Computed values

Q: What does N12 give for ZrTa2MoC3 (Cm)?
A: The electronic density of states near the Fermi level (within about 0.4 eV) is 0.342 states/eV per atom.

Q: What does PBEsol give for sodium substituting for gold (NaAu) in A15 Ta3Au (1/8 substitution)?
A: The electronic density of states near the Fermi level (within about 0.4 eV) is 1.085 states/eV per atom.

Task: estimate the MS-PBEl result for Cu2InO4 (I41/a).
Answer: electronic density of states near the Fermi level (within about 0.4 eV) 0.260 states/eV per atom, spin polarization around the Fermi energy 86.52 % and largest atomic spin magnetic moment 0.325 μB

Task: estimate the r²SCAN result for a neutral manganese antisite on the palladium site (MnPd) (site 5 of 5) in Mn3Pd12Sb (P4/mmm) (supercell of 32 atoms).
Answer: electronic density of states near the Fermi level (within about 0.4 eV) 0.596 states/eV per atom, spin polarization around the Fermi energy -13.70 %, total spin magnetic moment of the cell 34.16 μB and largest atomic spin magnetic moment 4.292 μB

Task: estimate the HSE06 result for a neutral gold antisite on the nickel site (AuNi) (5-fold site) in Ca2AuNi3Ge4 (P-4m2) (supercell of 30 atoms).
Answer: electronic density of states near the Fermi level (within about 0.4 eV) 0.355 states/eV per atom

Q: What does r²SCAN give for Y8BiTe4Se3 (R-3m)?
A: The electronic density of states near the Fermi level (within about 0.4 eV) is 0.452 states/eV per atom.

Q: What does vdW-DF-C09 give for Ta7Nb5 (Cmmm)?
A: The electronic density of states near the Fermi level (within about 0.4 eV) is 1.373 states/eV per atom.

Task: estimate the HISS result for Ca2IrNi4Sb3 (C222).
Answer: electronic density of states near the Fermi level (within about 0.4 eV) 0.549 states/eV per atom

Q: What does r2SCAN+D3(BJ) give for phosphorus substituting for selenium (PSe) in CaYSe2 (R-3m) (1/14 substitution)?
A: The electronic density of states near the Fermi level (within about 0.4 eV) is 0.335 states/eV per atom.

Task: estimate the r2SCAN+SOC result for a neutral W vacancy in Ta5WAl2C4 (P-3m1) (48-atom cell).
Answer: electronic density of states near the Fermi level (within about 0.4 eV) 0.248 states/eV per atom

Task: estimate the HISS result for VMoRu6 (Amm2).
Answer: electronic density of states near the Fermi level (within about 0.4 eV) 0.905 states/eV per atom

Q: What does vdW-DF-C09 give for RhPt8 (I4/mmm)?
A: The electronic density of states near the Fermi level (within about 0.4 eV) is 1.592 states/eV per atom.

Q: What does HSEsol give for MoPt6Ni5 (Cmmm)?
A: The electronic density of states near the Fermi level (within about 0.4 eV) is 0.430 states/eV per atom, the spin polarization around the Fermi energy is -15.05 % and the largest atomic spin magnetic moment is 1.051 μB.

Task: estimate the SCAN result for W2Mo3N5 (P-6m2).
Answer: electronic density of states near the Fermi level (within about 0.4 eV) 0.572 states/eV per atom

Q: What does HSE06 give for a neutral strontium vacancy (VSr) in SrGaSi (I41md) (supercell of 30 atoms)?
A: The electronic density of states near the Fermi level (within about 0.4 eV) is 0.278 states/eV per atom.

Task: estimate the PBEsol result for lithium substituting for zinc (LiZn) (site 4 of 5) in Sr2CuZn7 (C222) (1/21 substitution).
Answer: electronic density of states near the Fermi level (within about 0.4 eV) 0.527 states/eV per atom

Q: What does r²SCAN give for a neutral zinc vacancy (VZn) in TaPd6Zn (P4/mmm) (supercell of 32 atoms)?
A: The electronic density of states near the Fermi level (within about 0.4 eV) is 0.589 states/eV per atom.

Q: What does r²SCAN give for thallium substituting for indium (TlIn) (next to 4 In and 3 Ni) in Pd3Ni3In14 (R3m) (1/28 substitution)?
A: The electronic density of states near the Fermi level (within about 0.4 eV) is 0.257 states/eV per atom.

Q: What does HSE06 give for the neutral silicon self-interstitial (Si(i)) in Zr3TiWSi3 (P-6c2) (supercell of 32 atoms)?
A: The electronic density of states near the Fermi level (within about 0.4 eV) is 0.366 states/eV per atom.

Q: What does r2SCAN+SOC give for Zr2PdGa (P4/mmm)?
A: The electronic density of states near the Fermi level (within about 0.4 eV) is 0.734 states/eV per atom.

Q: What does r²SCAN give for Pb substituting for Ag in Mg8LaAg4 (I4/mmm) (25% Pb)?
A: The electronic density of states near the Fermi level (within about 0.4 eV) is 0.396 states/eV per atom.

Q: What does r²SCAN give for SrRhCoSn2 (P4/nmm)?
A: The electronic density of states near the Fermi level (within about 0.4 eV) is 0.709 states/eV per atom.

Task: estimate the rVV10 result for zirconium substituting for titanium (ZrTi) (next to 8 Ti and 4 Zn) in Ti4AuZn (P4/mmm) (1/16 substitution).
Answer: electronic density of states near the Fermi level (within about 0.4 eV) 0.813 states/eV per atom

Q: What does HSE06 give for a neutral yttrium vacancy (VY) (next to 3 C) in Y6C2N (C2/m) (supercell of 36 atoms) (remark: doubtful: the average over energy may be far from the value at the Fermi level itself, and can even change the other way)?
A: The electronic density of states near the Fermi level (within about 0.4 eV) is 0.519 states/eV per atom.

Task: estimate the mTASK result for CaMg14Hf (P4/mmm).
Answer: electronic density of states near the Fermi level (within about 0.4 eV) 0.445 states/eV per atom

Task: estimate the r²SCAN result for gallium substituting for aluminum (GaAl) in LaYPd4Al2 (P-6m2) (1/8 substitution).
Answer: electronic density of states near the Fermi level (within about 0.4 eV) 0.521 states/eV per atom

Task: estimate the HSE06 result for LaGa6Al (P4/mmm).
Answer: electronic density of states near the Fermi level (within about 0.4 eV) 0.285 states/eV per atom

Q: What does r2SCAN+rVV10 give for iron substituting for ruthenium (FeRu) in Sc3Ru2Co (C2/m) (1/8 substitution) (remark: doubtful: the cells may be in different spin or electronic states, so their differences needn't come from the stated change)?
A: The electronic density of states near the Fermi level (within about 0.4 eV) is 0.610 states/eV per atom and the total spin magnetic moment of the cell is 4.145 μB.

Task: estimate the HSE06 result for ZrPdSb (Pnma).
Answer: electronic density of states near the Fermi level (within about 0.4 eV) 0.371 states/eV per atom

Task: estimate the r²SCAN result for calcium substituting for barium (CaBa) in Ba2AuSb (P4/mmm) (1/16 substitution).
Answer: electronic density of states near the Fermi level (within about 0.4 eV) 0.323 states/eV per atom

Q: What does PBEsol give for Pd substituting for Ag in Ba5Ag2Sn (Fmmm) (1 in 8)?
A: The electronic density of states near the Fermi level (within about 0.4 eV) is 0.915 states/eV per atom.

Task: estimate the LDA result for a neutral zinc vacancy (VZn) (8-fold site) in Ca2Au4Zn3Sn (P-4m2) (supercell of 30 atoms).
Answer: electronic density of states near the Fermi level (within about 0.4 eV) 0.404 states/eV per atom